| Formula | Symmetry | System | Method | Result |
|---|---|---|---|---|
| carbon | Fd-3m | Si_C-Al_C pair | r²SCAN | lowest energy found at a separation of 2.52 Å relative to the nearest-neighbor pair (charge state -1) -3.97 eV; lowest energy found at a separation of 2.95 Å relative to the nearest-neighbor pair (charge state -1) -3.92 eV; lowest energy found at a separation of 3.56 Å relative to the nearest-neighbor pair (charge state -1) -3.70 eV |
| BaGd2CoO5 | Immm | - | r2SCAN+U | nearest-neighbour bond length d(Co–O) 1.89 Å; nearest-neighbour bond length d(Gd–O) 2.28 Å; nearest-neighbour bond length d(Ba–O) 2.92 Å |